DFT results

Pd5GaSi [P4/mmm] by r²SCAN -> PDOS(E_F) of palladium 4d orbitals per eV per atom of Pd 0.18, PDOS(E_F) of gallium 4s orbitals per eV per atom of Ga 0.14, PDOS(E_F) of gallium 4p orbitals per eV per atom of Ga 0.20, PDOS(E_F) of silicon 3p orbitals per eV per atom of Si 0.40
PtAu2Sb6 [No. 162] by r2SCAN+rVV10 -> PDOS(E_F) of platinum 5d orbitals per eV per atom of Pt 0.29, PDOS(E_F) of gold 5d orbitals per eV per atom of Au 0.15, PDOS(E_F) of antimony 5s orbitals per eV per atom of Sb 0.069, PDOS(E_F) of antimony 5p orbitals per eV per atom of Sb 0.38
Sc3MgCo2 [P4/mmm] by r²SCAN -> PDOS(E_F) of scandium 3d orbitals per eV per atom of Sc 0.37, PDOS(E_F) of cobalt 3d orbitals per eV per atom of Co 0.11
CoRh5Zn4 [No. 123] by r²SCAN -> PDOS(E_F) of cobalt 3d orbitals per eV per atom of Co 0.54, PDOS(E_F) of rhodium 4d orbitals per eV per atom of Rh 0.65, PDOS(E_F) of zinc 3d orbitals per eV per atom of Zn 0.020
SrMgIr2Si [P4/nmm] by r²SCAN -> PDOS(E_F) of strontium 4d orbitals per eV per atom of Sr 0.16, PDOS(E_F) of iridium 5d orbitals per eV per atom of Ir 0.20, PDOS(E_F) of silicon 3p orbitals per eV per atom of Si 0.18
EuMnBi2 [No. 139] by r2SCAN+rVV10 -> PDOS(E_F) of europium 5d orbitals per eV per atom of Eu 0.034, PDOS(E_F) of europium 4f orbitals per eV per atom of Eu 0.69, PDOS(E_F) of manganese 3d orbitals per eV per atom of Mn 0.026, PDOS(E_F) of bismuth 6s orbitals per eV per atom of Bi 0.003, PDOS(E_F) of bismuth 6p orbitals per eV per atom of Bi 0.042
A15 V3Ni by r²SCAN -> PDOS(E_F) of vanadium 3d orbitals per eV per atom of V 1.01, PDOS(E_F) of nickel 3d orbitals per eV per atom of Ni 0.54
La2Mn3Cu9As7 [P-6] by r²SCAN -> PDOS(E_F) of lanthanum 5d orbitals per eV per atom of La 0.090, PDOS(E_F) of lanthanum 4f orbitals per eV per atom of La 0.023, PDOS(E_F) of manganese 3d orbitals per eV per atom of Mn 0.11, PDOS(E_F) of copper 3d orbitals per eV per atom of Cu 0.025, PDOS(E_F) of arsenic 4s orbitals per eV per atom of As 0.003, PDOS(E_F) of arsenic 4p orbitals per eV per atom of As 0.063